First-principles data

When gaseous ReMe3 (name: trimethylrhenium) is calculated with ωB97M-V//ωB97X-D3(BJ), the VIE is 6.59 eV.
We ran rev-vdW-DF2 on decomposition of adsorbed Al(CH2CHCH2)I2 to adsorbed AlI2 and adsorbed CH2CHCH2 on Al/Ir-terminated IrAl(110) (remark: this method puts whole depositions too far uphill) and found that its ΔE_r (each adsorbed species calculated separately) is -0.02 eV.
We ran rev-vdW-DF2 on the reaction SiH2CH2CHCH2* → CH2CHCH2* + SiH2* on Si-terminated NiSi2(111) (remark: not checked against measurements) and found that its ΔE_r (each adsorbed species calculated separately) is 0.27 eV.
When polar orthorhombic (Pca21) Hf0.5Zr0.5O2 with Zn on 3.12% of the cation sites and compensating vacancies on 1.56% of the O sites ((001) film at -2% biaxial strain, one quasi-random Zr16Hf15ZnO63 cell, single domain, axis 1 the long one and 3 along the polarization as counted from fluorite) is calculated with DFT-r2SCAN (remark: not checked against measurements), the C11 is 423 GPa, the C22 is 392 GPa, the C33 is 415 GPa, the C23 is 148 GPa, the C13 is 131 GPa and the C12 is 184 GPa.
When a Zn atom (bonded to 4 O; 3.52 Å from the defect) at interstitial H (charge -1; as H on metal; nearest metals Zn at 1.7 Å, Zn at 2.0 Å, Zn at 2.2 Å, Zn at 3.0 Å and Ga at 3.2 Å) in non-crystalline Ga-Zn oxide of metal composition Ga:Zn = 1:5 is calculated with DFT-r2SCAN (remark: not checked against measurements; a learned potential made the glass; usually not the lowest form at this charge; without the cell's charged background, about 0.2 eV higher per unit of positive charge; with the core hole its sign may differ), the initial-state ΔBE(Zn 1s) vs. the Zn mean in the defect-free film is -0.19 eV and the initial-state Zn 1s core-level binding energy shift relative to the same atom in the defect-free structure is -0.20 eV.
We ran r2SCAN+rVV10 on the reaction [C2H3O2]* + HfCp2Cl2 → Cl* + [C2H3O2]Hf(C5H5)2Cl* (HfCp2Cl2 = dichlorobis(cyclopentadienyl)hafnium) at a full inhibitor layer of acetic acid (bound by AcOH + OH* → C2H3O2* + H2O; 6.7 per nm²), less one molecule per cell, on OH-terminated amorphous HfO2 (6.7 OH nm⁻²) (1.19 nm² surface unit cell) (remark: not checked against measurements; one patch of a glass that a learned potential made) and found that its reaction energy to the adsorbed products, relative to the separated reactants is 0.28 eV.
When an isolated pair of neutral C and Rh atoms (lowest electronic state found, classical scattering by the repulsive part of the potential, by centre-of-mass energy) is calculated with scalar-relativistic r2SCAN (remark: not checked against measurements), the diffusion cross-section Q⁽¹⁾ at E = 100 eV is 2.28 Å², the diffusion cross-section Q⁽¹⁾ at E = 300 eV is 1.43 Å², the diffusion cross-section Q⁽¹⁾ at E = 1000 eV is 0.695 Å² and the diffusion cross-section Q⁽¹⁾ at E = 3000 eV is 0.306 Å².
When the Ni interstitial in zinc-blende BP [F-43m, cubic] (charge state 0, 1×10²⁰ defects per cm³) is calculated with PBEsol (partly with r2SCAN force constants) + T-matrix and Boltzmann transport (remark: the same calculation in r2SCAN missed its lab check), the mean defect-induced phonon scattering rate at 1.5 THz is 0.44 ns⁻¹, the mean defect-induced phonon scattering rate at 2 THz is 2.8 ns⁻¹, the mean defect-induced phonon scattering rate at 3 THz is 720 ns⁻¹, the mean defect-induced phonon scattering rate at 4 THz is 41 ns⁻¹, the mean defect-induced phonon scattering rate at 6 THz is 25 ns⁻¹ and the mean defect-induced phonon scattering rate at 8 THz is 38 ns⁻¹.
We ran r2SCAN+rVV10 + harmonic transition-state theory on rescaled r2SCAN geometries and vibrations on Cl migration by the interstitial mechanism in TiN [Fm-3m] (at rest Cl takes a site of N and pushes that atom out, under 1 bar each of HCl and H2, as if the solution stayed dilute and no compound formed) (remark: not checked against measurements; the small cell strains the interstitial, raising its energy; the small cell strains the saddle, raising its energy) and found that its common logarithm of the permeability coefficient in atoms per metre per second at 100 °C is -147.3, its common logarithm of the permeability coefficient in atoms per metre per second at 400 °C is -74.0 and its common logarithm of the permeability coefficient in atoms per metre per second at 800 °C is -40.0.
When the gas-phase reaction HCOOH → H2O + CO is calculated with ωB97M(2)//PBE0-D3(BJ) (remark: not checked against measurements), the molar reaction enthalpy at 298 K is 27.6 kJ/mol.
We ran r2SCAN-D4/SMD//B3LYP-D4 on aqueous-phase scission of the yttrium–oxygen bond in Y(OH)2(H2O)-OY(OH)2(H2O) (a molecular model for Y2O3) by HF (3 extra explicit H2O, [etchant] = 1 M, incoming ligand coordinates to the metal first) (remark: this method missed its lab check; the metal has fewer neighbors than in many solids, so may react far more easily than its film; the metal may hold too few waters; ωB97M-V's barriers on metals are below measured ones; forms with a further bridge, which can be much lower, were left out) and found that its activation free energy at 25 °C (largest rise from the reactants or any earlier minimum) is 30.5 kJ/mol and its log10(k_Eyring/s⁻¹) per bond at 25 °C with 1 mol/L etchant is 7.4.
We ran RPBE at r2SCAN's lattice on a complex of a substitutional N atom and the N interstitial in Si (charge 0, C2 symmetry, local vibrational mode: the 2nd highest of 4, shared by the defect's N and N) and found that its harmonic frequency calculated in the 64-atom host supercell with one k-point is 753 cm-1.
We ran LAK on r2SCAN geometries on a Ga atom (bonded to 5 O; 3.34 Å from the defect) at interstitial H (charge -1; as a hydroxyl; nearest metals Ga at 2.4 Å, Ga at 2.4 Å, Ga at 2.8 Å, Ga at 3.0 Å and Ga at 3.3 Å) in amorphous Ga2O3 (remark: such values missed their lab check; a learned potential made the glass; metals trap two of the electrons, and in HSE06 such forms are almost never as stable as charge +1; includes a lasting rearrangement of the glass) and found that its C_Q(⁷¹Ga) is -24.7 MHz.
We ran r2SCAN+rVV10 on the clean NiAl(110) surface with an adsorbed Ru_6 cluster (unreacted with the surface) (remark: this method missed its lab check; a larger cell may hold a lower, longer shape; its magnetic state differs between methods) and found that its energy of the heaped or upright form less the flat-lying form is 0.59 eV.
We ran a collision-limit estimate on PBE0-D3(BJ) on the gas-phase reaction ZnMe(NEt2) → Zn(NEt2) + Me (remark: not checked against measurements) and found that its log10 of an upper bound on the high-pressure rate constant in s⁻¹ at 200 °C is -16.1, its log10 of an upper bound on the high-pressure rate constant in s⁻¹ at 300 °C is -10.0 and its log10 of an upper bound on the high-pressure rate constant in s⁻¹ at 400 °C is -5.8.
When the gas-phase reaction [ZnH(SH)]2 → 2 ZnH(SH) is calculated with a collision-limit estimate on ωB97M(2)//PBE0-D3(BJ) (remark: not checked against measurements), the log10 of an upper bound on the high-pressure rate constant in s⁻¹ at 200 °C is 8.4, the log10 of an upper bound on the high-pressure rate constant in s⁻¹ at 300 °C is 10.1 and the log10 of an upper bound on the high-pressure rate constant in s⁻¹ at 400 °C is 11.2.